[r²SCAN] Ba3SrS4 (space group Pm-3m, #221): energy of mixing ΔE_mix (reference states: BaS and SrS, both in space group Fm-3m) = 26.58 meV/atom